Simulation summary

1. amorphous InGaZnO_x (In/Ga/Zn molar ratio 1/1/2), O atom (bonded to 2 Ga and 1 Zn; 3.53 Å from the defect) at an O vacancy (charge 0; the missing O was bonded to 2 Ga and 1 Zn; nearest metals Ga at 1.5 Å, Ga at 1.8 Å, Ga at 3.2 Å, Zn at 3.3 Å and Zn at 3.4 Å): DFT-r2SCAN (remark: such values missed their lab check; a learned potential made the glass; includes a lasting rearrangement of the glass) ¹⁷O quadrupolar coupling constant C_Q 6.53 MHz, electric field gradient asymmetry parameter 0.65
2. amorphous InGaZnO_x (In/Ga/Zn molar ratio 4/2/3), O atom (bonded to 1 In, 1 Ga and 1 Zn; 3.19 Å from the defect) at an O vacancy (charge 0; the missing O was bonded to 3 In and 1 Zn; nearest metals In at 1.9 Å, In at 2.2 Å, Zn at 2.3 Å, In at 2.3 Å and Zn at 3.2 Å): LAK on r²SCAN geometries (remark: such values missed their lab check; a learned potential made the glass; it may ionize in a larger cell) ¹⁷O quadrupolar coupling constant C_Q 4.76 MHz
3. amorphous InGaZnO_x (In/Ga/Zn molar ratio 1/3/2), O atom (bonded to 1 In and 2 Ga at 1.80 to 2.21 Å), non-defective cell, melt-quench realization 2: DFT-r2SCAN (remark: such values missed their lab check; a learned potential made the glass) ¹⁷O quadrupolar coupling constant C_Q 5.52 MHz, electric field gradient asymmetry parameter 0.46
4. amorphous In-Ga oxide (In:Ga = 3:1), O atom (bonded to 4 In at 2.13 to 2.40 Å), defect-free, quenched sample 1: r²SCAN with semicore states (remark: such values missed their lab check; a learned potential made the glass; the sign means little, as η is near 1) ¹⁷O quadrupolar coupling constant C_Q 2.28 MHz
5. amorphous In-Ga oxide (In:Ga = 1:5), O atom (bonded to 1 In and 2 Ga; 3.93 Å from the defect) at interstitial H (charge +1; as a hydroxyl; nearest metals Ga at 2.4 Å, Ga at 2.5 Å, In at 2.7 Å, Ga at 2.8 Å and Ga at 3.0 Å): HSE06 on r²SCAN geometries (remark: such values missed their lab check; a learned potential made the glass) ¹⁷O quadrupolar coupling constant C_Q 4.19 MHz
6. amorphous InGaZnO₄ with a low mass density of 5.24 g cm⁻³, O atom (bonded to 2 Ga and 1 Zn at 1.84 to 1.92 Å), non-defective cell, melt-quench realization 6: r²SCAN with semicore states (remark: such values missed their lab check; a learned potential made the glass) ¹⁷O quadrupolar coupling constant C_Q 4.36 MHz
7. amorphous indium-zinc oxide (1:3 In:Zn), O atom (bonded to 1 In and 4 Zn; to 1 In and 3 Zn without the defect; 3.36 Å from the defect) at an O vacancy (charge +2; the missing O was bonded to 2 In and 2 Zn; nearest metals In at 1.6 Å, Zn at 2.8 Å, In at 2.8 Å, Zn at 3.2 Å and Zn at 3.2 Å): DFT-r2SCAN (remark: such values missed their lab check; a learned potential made the glass; includes a lasting rearrangement of the glass) ¹⁷O quadrupolar coupling constant C_Q 2.19 MHz, electric field gradient asymmetry parameter 0.76
8. amorphous InGaZnO_x (In/Ga/Zn molar ratio 1/2/1), O atom (neighbours Zn at 1.91 Å (which has 4 O), Zn at 1.92 Å (4 O), In at 2.19 Å (4 O), Zn at 2.25 Å (4 O); 2.25 Å from the defect) at an O vacancy holding one H (charge +1; as H on metal; the missing O was bonded to 1 In, 1 Ga and 1 Zn; nearest metals Ga at 1.8 Å, In at 2.1 Å, Zn at 2.5 Å, Ga at 2.8 Å and Zn at 3.4 Å): LAK on r²SCAN geometries (remark: such values missed their lab check; a learned potential made the glass) ¹⁷O quadrupolar coupling constant C_Q -3.23 MHz, electric field gradient asymmetry parameter 0.81
9. amorphous InGaZnO_x (In/Ga/Zn molar ratio 4/1/1), O atom (neighbours Ga at 1.79 Å (which has 4 O), In at 2.08 Å (5 O), In at 2.17 Å (6 O); 2.7 Å from the defect) at an O vacancy holding one H (charge +1; as H on metal; the missing O was bonded to 2 In and 1 Ga; nearest metals In at 2.0 Å, In at 2.2 Å, Ga at 2.9 Å, In at 3.3 Å and In at 3.9 Å): HSE06 on r²SCAN geometries (remark: such values missed their lab check; a learned potential made the glass; includes a lasting rearrangement of the glass) ¹⁷O quadrupolar coupling constant C_Q -4.00 MHz, electric field gradient asymmetry parameter 0.68
10. amorphous-phase In₂O₃, O atom (bonded to 4 In; 3.80 Å from the defect) at interstitial H (charge -1; as H on metal; nearest metals In at 2.0 Å, In at 2.0 Å, In at 2.6 Å, In at 2.8 Å and In at 3.4 Å): HSE06 on r²SCAN geometries (remark: such values missed their lab check; a learned potential made the glass; usually not the lowest form at this charge) ¹⁷O quadrupolar coupling constant C_Q 2.98 MHz
11. amorphous InGaZnO_x (In/Ga/Zn molar ratio 1/3/6), O atom (bonded to 1 In, 1 Ga and 1 Zn at 1.83 to 2.09 Å) (the lower in coupling of 2 such), non-defective cell, melt-quench realization 4: LAK on r²SCAN geometries (remark: such values missed their lab check; a learned potential made the glass) ¹⁷O quadrupolar coupling constant C_Q 4.16 MHz
12. amorphous gallium-zinc oxide (1:5 Ga:Zn), O atom (bonded to 1 Ga and 3 Zn; 2.61 Å from the defect) at an O vacancy holding one H (charge +1; as H on metal; the missing O was bonded to 1 Ga and 3 Zn; nearest metals Zn at 1.5 Å, Zn at 2.1 Å, Zn at 2.1 Å, Ga at 2.4 Å and Zn at 3.4 Å): HSE06 on r²SCAN geometries (remark: such values missed their lab check; a learned potential made the glass) ¹⁷O quadrupolar coupling constant C_Q -3.13 MHz